Compound	Symmetry	Case	Theory	Remark	Result
ZrPdAs	P31m	substitutional aluminum impurity at the arsenic site (next to 3 Pd and 6 Zr), 1-in-9 replacement	rVV10	doubtful: the average over energy may be far from the value at the Fermi level itself, and can even change the other way	DOS near E$_{F}$ (about ±0.4 eV) 0.578 states/eV per atom
Y$_{2}$Rh$_{2}$Zn	Immm	-	r2SCAN+D3(BJ)-ATM	-	DOS near E$_{F}$ (about ±0.4 eV) 0.486 states/eV per atom
IrGe2	Fm-3m	neutral Ir vacancy, 24-atom cell	rev-vdW-DF2	-	DOS near E$_{F}$ (about ±0.4 eV) 0.485 states/eV per atom
TaMoSe$_{3}$Te	Pmm2	neutral molybdenum on the tantalum site (next to 6 Se), supercell size: 24 atoms	r2SCAN+rVV10	doubtful: the cell's symmetry or starting geometry may have kept it from a lower structure	DOS near E$_{F}$ (about ±0.4 eV) 0.514 states/eV per atom
ZrCo$_{4}$Cu	F$\bar{4}$3m	substitutional palladium impurity at the copper site, 1-in-4 replacement	r2SCAN	-	DOS near E$_{F}$ (about ±0.4 eV) 0.931 states/eV per atom; spin polarization around the Fermi energy -57.93 %; total magnetic moment per cell 23.19 μB; highest spin magnetic moment among all atomic sites 1.732 μB
Sc$_{4}$ZnPt$_{7}$	C2	dopants on mutually distant sites	HSE06	-	DOS near E$_{F}$ (about ±0.4 eV) 0.219 states/eV per atom
CrCoB	Fmmm	-	PBEsol	-	DOS near E$_{F}$ (about ±0.4 eV) 0.942 states/eV per atom; spin polarization around the Fermi energy -5.26 %; highest spin magnetic moment among all atomic sites 0.697 μB
Ag$_{7}$Cu$_{2}$	C2/m	neutral copper vacancy, supercell size: 36 atoms	r2SCAN	-	DOS near E$_{F}$ (about ±0.4 eV) 0.283 states/eV per atom
Hf$_{3}$MoC$_{3}$N	Amm2	-	PBEsol	-	DOS near E$_{F}$ (about ±0.4 eV) 0.319 states/eV per atom
Hf$_{4}$FeGa	P4/mcc	substitutional tin impurity at the gallium site, 1-in-4 replacement	LDA	-	DOS near E$_{F}$ (about ±0.4 eV) 1.079 states/eV per atom
RuNiGe$_{4}$	I4/mcm	substitutional gallium impurity at the germanium site, 3.12% Ga substitution	PBEsol	-	DOS near E$_{F}$ (about ±0.4 eV) 0.408 states/eV per atom
TaMo$_{2}$	P$\bar{3}$m1	neutral tantalum vacancy, supercell size: 36 atoms	r2SCAN+SOC	-	DOS near E$_{F}$ (about ±0.4 eV) 0.602 states/eV per atom
W$_{2}$NiB$_{2}$	Immm	-	PBEsol	-	DOS near E$_{F}$ (about ±0.4 eV) 0.317 states/eV per atom
MgPtTe	F$\bar{4}$3m	neutral magnesium on the platinum site, supercell size: 24 atoms	mTASK	-	DOS near E$_{F}$ (about ±0.4 eV) 0.197 states/eV per atom
Ba$_{2}$Al$_{4}$Si$_{3}$Ge	P$\bar{4}$m2	neutral aluminum vacancy (site 1 of 3), supercell size: 30 atoms	MS0	-	DOS near E$_{F}$ (about ±0.4 eV) 0.260 states/eV per atom
BaPdCuSi	R3m	-	r2SCAN	-	DOS near E$_{F}$ (about ±0.4 eV) 0.438 states/eV per atom